Computed values

Within DFT (r2SCAN), a near-interface N dangling bond with two Si back bonds for Si₃N₄ on polar-oriented Al₀.₂₅Ga₀.₇₅N (a-Si₃N₄/Al₀.₂₅Ga₀.₇₅N(0001̄) N-face, interface 2, 1.8 Å into the a-Si₃N₄) (remark: one site in one model; shallow levels aren't counted) is found to have a stable charge state at the VBM of Al₀.₂₅Ga₀.₇₅N of 0.00 e and an equilibrium charge state with E_F at the conduction band edge of Al₀.₂₅Ga₀.₇₅N of -1 e. Within HISS, Al₂O₃/Al₀.₂₅Ga₀.₇₅N(0001) interface with a nearby aluminum vacancy (Al₀.₂₅Ga₀.₇₅N side of interface 2, the N-face (0001̄) of Al₀.₂₅Ga₀.₇₅N facing Al₂O₃, 4.1 Å in, 4 N neighbours) (remark: one site in one model; shallow levels aren't counted; the defect moves or rebonds away from this site; a broken-symmetry spin state) is found to have a stable charge state at the VBM of Al₀.₂₅Ga₀.₇₅N of 4 e and an equilibrium charge state with E_F at the conduction band edge of Al₀.₂₅Ga₀.₇₅N of -3 e. Within hybrid DFT (HSE06), an O vacancy close to the SiO₂/Al₀.₂₅Ga₀.₇₅N interface for the two polar orientations of Al₀.₂₅Ga₀.₇₅N (Al₀.₂₅Ga₀.₇₅N(0001) metal face/a-SiO₂ interface 1, 1.4 Å into the SiO₂, mixed site with 1 Ga and 2 Si bonds) (remark: one site in one model; shallow levels aren't counted; includes a wider rearrangement of the stack) is found to have a stable charge state at the VBM of Al₀.₂₅Ga₀.₇₅N of 2 e and an equilibrium charge state with E_F at the conduction band edge of Al₀.₂₅Ga₀.₇₅N of -2 e.